According to PBEsol, Al₃PAs₂ (space group I-4m2) has a ΔHf of -0.47 eV atom⁻¹.

According to PET-OMAD-S (machine-learned potential), Cu₄Si₂SeSTe₄ (space group Cm) has a ΔHf of -0.10 eV atom⁻¹.

At the r²SCAN+rVV10 level, ZrSn₂S₆ (space group P-3m1) (remark: doubtful: it includes the strain energy of another functional's geometry) shows a ΔHf of -1.01 eV atom⁻¹.

According to PET-OMat-S (machine-learned potential), V2Se3 (space group R-3) has a ΔHf of -0.68 eV atom⁻¹.